Computed values

Crystal & Symmetry & Method & Remark & Highest-frequency Γ mode without LO–TO splitting [cm⁻¹] \\
\hline
Al$_{2}$Cu & Pmmm & GGA-PBEsol & without LO-TO splitting & 323 \\